Computed values

| Formula | Case | Theory | Remark | log10 k for the surface reaction of the adsorbed reactant (k in s⁻¹, 100 °C) | log10 k for the surface reaction of the adsorbed reactant (k in s⁻¹, 200 °C) | log10 k for the surface reaction of the adsorbed reactant (k in s⁻¹, 300 °C) | log10 k for the surface reaction of the adsorbed reactant (k in s⁻¹, 400 °C) |
|---|---|---|---|---|---|---|---|
| α-cristobalite SiO2(101) with a single-silanol density of 4.9 nm⁻² | reaction La-O-H* + TiCl4 → La-O-TiCl3* + HCl (next cycle's ligand exchange; following O-H* + LaCp3 → O-La(C5H5)2* + CpH and then O-La(C5H5)2* + H2O → O-La(C5H5)(OH)* + CpH and then O-La(C5H5)(OH)* + H2O → O-La(OH)2* + CpH; the grafted La is bonded to two O and two OH of the surface), periodic cell with a 1.63 nm² cross section | transition-state theory on r²SCAN+rVV10 | this method missed its lab check on barriers; a lower path may exist; the products lie above the transition state; the starting surface has a lower form | 4.6 | 6.4 | 7.6 | 8.4 |